Crystal; Symmetry; Case; Theory; Result
rhodium platinum telluride RhPt2Te6; C2/m; -; vdW-DF-C09; near-Fermi-level density of states (DOS, window half-width ≈ 0.2 eV) 0.256 states/eV per atom
Bi2FeAlO6; I4/m; -; DFT (LDA); "near-Fermi-level density of states (DOS, window half-width ≈ 0.2 eV) 0.478 states/eV per atom; spin polarization around the Fermi energy -98.25 %; largest on-site spin moment 0.860 μB"
molybdenum phosphide MoP; P-6m2; under uniaxial strain of +3.6% in the [11-20] direction; DFT-PBE; "near-Fermi-level density of states (DOS, window half-width ≈ 0.2 eV) 0.450 states/eV per atom; average vF 5.531 10⁵ m/s; strain energy 14.76 meV per atom; uniaxial stress σ (positive in tension) 8.810 GPa"
Hf1 K1 La1 Nb1 O6; F-43m; -; DFT (r2SCAN); near-Fermi-level density of states (DOS, window half-width ≈ 0.2 eV) 0.262 states/eV per atom